formula  theory  remark  vacuum work function of the electrode cleaved from the insulator [eV]
largely disordered MgRu/HfO2, with 7 interfacial O atoms per nm²  r²SCAN  a learned potential made the glass  3.855